CrFKO$_{4}$P in Pna2$_{1}$; r²SCAN+U; 3p-projected electron count per K site in the occupied bands 6.0; occupied K 3p band centre relative to the VBM -12.02 eV; 3d-projected electron count per Cr site in the occupied bands 4.0; occupied Cr 3d band centre relative to the VBM -2.53 eV; 3p-projected electron count per P site in the occupied bands 1.0; occupied P 3p band centre relative to the VBM -5.71 eV